Task: estimate the mBJ result for CdHgMg2Te4 (Cm) ((001)-plane biaxial strain: +1.5%, cell clamped out of plane).
Answer: hole mass (harmonic mean over directions) 0.372 m_e

Task: estimate the optB88-vdW result for C2SiTi (P3m1) ((0001)-plane biaxial strain: +3%, cell clamped out of plane) (remark: doubtful).
Answer: hole mass (harmonic mean over directions) 1.482 m_e

Q: What does WC give for I3InTl2 (Cmmm)?
A: The hole mass (harmonic mean over directions) is 0.300 m_e.

Q: What does PBEsol give for BKMgO3 (P6_3/mmc)?
A: The hole mass (harmonic mean over directions) is 1.249 m_e, the shear modulus (Hill average) is 44.52 GPa, the Young's modulus (Hill average) is 117.4 GPa and the Poisson's ratio (Hill average) is 0.319.

Q: What does optB88-vdW give for GaInO3 (R3c) ((0001)-plane biaxial strain: +3%)?
A: The hole mass (harmonic mean over directions) is 1.770 m_e.

Task: estimate the PBEsol result for potassium niobate (Pm-3m) (-0.8% [111] uniaxial strain) (remark: doubtful).
Answer: hole mass (harmonic mean over directions) 1.476 m_e

Task: estimate the mBJ result for Tl2MgZnH6 (Fm-3m).
Answer: hole mass (harmonic mean over directions) 0.516 m_e

Task: estimate the PBE result for AlCu2InO4 (P-3m1) (remark: doubtful).
Answer: hole mass (harmonic mean over directions) 3.428 m_e

Q: What does r²SCAN give for Sr2HfZrO6 (Fm-3m)?
A: The hole mass (harmonic mean over directions) is 1.298 m_e.

Q: What does LDA give for Hf2TiGeO8 (Cm) (remark: doubtful)?
A: The hole mass (harmonic mean over directions) is 4.858 m_e.

Q: What does PBE give for BaCu2O2 (I4_1/amd) ((100)-plane biaxial strain: -1.5%)?
A: The hole mass (harmonic mean over directions) is 0.904 m_e and the energy relative to the unstrained cell is 3.905 meV/atom.

Task: estimate the PBEsol+SOC result for Bi2PbHfO6 (R-3) (at 3 GPa) (remark: doubtful).
Answer: hole mass (harmonic mean over directions) 1.579 m_e

Task: estimate the GFN1-xTB (tight binding) result for GeN8Si4Zr (I-4) ((001)-plane biaxial strain: -0.8%) (remark: doubtful).
Answer: hole mass (harmonic mean over directions) 8.674 m_e

Task: estimate the r²SCAN result for InN3ScY (P3m1) (applied [11-20]–[1-100] shear of +3%).
Answer: hole mass (harmonic mean over directions) 0.461 m_e, energy relative to the unstrained cell 4.611 meV/atom and shear stress 3.727 GPa

Q: What does r²SCAN give for Ge3O8Si (Cmmm) ((100)-plane biaxial strain: +0.5%)?
A: The hole mass (harmonic mean over directions) is 1.297 m_e, the energy relative to the unstrained cell is 0.822 meV/atom and the mean in-plane stress, positive in tension is 3.522 GPa.

Task: estimate the LDA result for theta-alumina ((001)-plane biaxial strain: +1.6%).
Answer: hole mass (harmonic mean over directions) 4.059 m_e

Q: What does PBEsol give for Mg2Se3Sn (Immm) (keeping the Mg2SnS3 lattice) (remark: doubtful: the gap is so narrow that the bands may be inverted)?
A: The hole mass (harmonic mean over directions) is 0.151 m_e.

Task: estimate the vdW-DF-cx result for AlCu4In3O8 (C2/m) ((001)-plane biaxial strain: -1.5%) (remark: doubtful).
Answer: hole mass (harmonic mean over directions) 3.541 m_e

Task: estimate the PBEsol+D3(BJ) result for germanium carbide (P3m1) ((0001)-plane biaxial strain: -4.5%).
Answer: hole mass (harmonic mean over directions) 0.483 m_e, energy relative to the unstrained cell 84.17 meV/atom and mean in-plane stress, positive in tension -27.20 GPa

Q: What does PBEsol give for manganese selenide (R-3m) ((11-20)-plane biaxial strain: -1%) (remark: doubtful: the gap is so narrow that the bands may be inverted)?
A: The hole mass (harmonic mean over directions) is 0.170 m_e.

Task: estimate the LDA result for Li2NiH4 (I4/mmm).
Answer: hole mass (harmonic mean over directions) 1.956 m_e

Task: estimate the PBEsol result for Hg2Pb2S3Se (P3m1) (1.5 GPa) (remark: doubtful: the gap is so narrow that the bands may be inverted).
Answer: hole mass (harmonic mean over directions) 0.205 m_e

Q: What does PBE+D3(BJ) give for MoSe4Te4W3 (Pmm2) ((010)-plane biaxial strain: +1.5%)?
A: The hole mass (harmonic mean over directions) is 1.045 m_e, the energy relative to the unstrained cell is 5.423 meV/atom and the mean in-plane stress, positive in tension is 2.614 GPa.

Q: What does r²SCAN give for a freestanding sheet of gallium telluride (ε_biax = -1% in plane)?
A: The hole mass (harmonic mean over directions) is 2.061 m_e, the energy relative to the unstrained cell is 2.082 meV/atom and the mean in-plane stress, positive in tension is -0.848 N/m.